Simulation summary

Co2IrGa (#216) was studied in DFT (r2SCAN), where its formation energy equals -0.14 eV per atom.

Within DFT (r2SCAN), CuZnP (R3m) is found to have a formation energy of -0.17 eV per atom.

C14H14N2O4Zn (#2) was studied in r²SCAN+rVV10, where its formation energy equals -0.31 eV per atom.

Within r²SCAN+rVV10, KTlSn2Cl6 (#15) is found to have a formation energy of -1.42 eV per atom.

Sc12IrIn3 (#123) was studied in DFT (r2SCAN), where its formation energy equals -0.38 eV per atom.

CaPdGa5 (P4/mmm) was studied in DFT (r2SCAN), where its formation energy equals -0.41 eV per atom.

Rb3La2AcTe6 (#12) was studied in r²SCAN+rVV10, where its formation energy equals -1.75 eV per atom.

Within r²SCAN+rVV10, C6H5O2N (#2) is found to have a formation energy of -0.31 eV per atom.

Pd6ZnSi (I4/mmm) was studied in DFT (r2SCAN), where its formation energy equals -0.40 eV per atom.

Within DFT (r2SCAN), HgHfF6 (#148) is found to have a formation energy of -3.11 eV per atom.

Within r²SCAN+rVV10, Y2GeCl8 (#12) is found to have a formation energy of -2.18 eV per atom.

Within DFT (r2SCAN), Mg3Hg (#194) is found to have a formation energy of -0.15 eV per atom. Measurements on Mg3Hg (phase not stated) find a formation enthalpy of -84.5 kJ/mol (298 K, Knudsen effusion mass spectrometry).

Within DFT (r2SCAN), V12Ge3Si (#47) is found to have a formation energy of -0.42 eV per atom.

SrIrSn5 (#123) was studied in DFT (r2SCAN), where its formation energy equals -0.29 eV per atom.

Within DFT (r2SCAN), Sc5NiAg4 (#123) is found to have a formation energy of -0.29 eV per atom.

Within r²SCAN+rVV10, C12H11ClN2O8 (#15) is found to have a formation energy of -0.32 eV per atom.

Rb2LiAlSb2 (Ibam) was studied in r²SCAN+rVV10, where its formation energy equals -0.65 eV per atom.

Within DFT (r2SCAN), LaPd5InP2 (#123) is found to have a formation energy of -0.87 eV per atom.

Cs2ThMo3O12 (Pnnm) was studied in DFT (r2SCAN), where its formation energy equals -2.57 eV per atom.

Sc6Bi5Te (#12) was studied in r²SCAN+rVV10, where its formation energy equals -0.95 eV per atom.

Within DFT (r2SCAN), CaY2Ni9 (R-3m) is found to have a formation energy of -0.26 eV per atom.

PbHgF6 (#148) was studied in DFT (r2SCAN), where its formation energy equals -1.90 eV per atom.

Within DFT (r2SCAN), LiGa2NbO6 (#15) is found to have a formation energy of -2.40 eV per atom.

Within DFT (r2SCAN), MgSc2S4 (Pnma) is found to have a formation energy of -2.00 eV per atom.

Within DFT (r2SCAN), CuAuO2 (I4122) is found to have a formation energy of -0.34 eV per atom.

Within r²SCAN+rVV10, Rb2ZnGeSe4 (#121) is found to have a formation energy of -0.97 eV per atom.

Al5O7(OH) (#186) was studied in DFT (r2SCAN), where its formation energy equals -3.07 eV per atom.

Within DFT (r2SCAN), Ir2ZrGe (#63) is found to have a formation energy of -0.75 eV per atom.

Within DFT (r2SCAN), VNi2Al5 (#139) is found to have a formation energy of -0.47 eV per atom.

Within DFT (r2SCAN), SrLa3 (#123) is found to have a formation energy of 0.07 eV per atom.

RbTlSe5 (Cm) was studied in r²SCAN+rVV10, where its formation energy equals -0.45 eV per atom.

Y3ZrAl8 (R3m) was studied in DFT (r2SCAN), where its formation energy equals -0.57 eV per atom.